Simulation summary

Ba3CeS7 (Imm2)
functional: r2SCAN+rVV10
ρ: 4.25 g/cm^3
energy relative to competing phases: 6 meV atom⁻¹
cohesive energy per atom: 4.93 eV per atom

trigonal GeSiO4 (#152), temperature: 600, bands: hse06, carriers: electrons, doping: 19
functional: perturbation theory (r2SCAN)
high-frequency dielectric constant used as input to AMSET: 2.6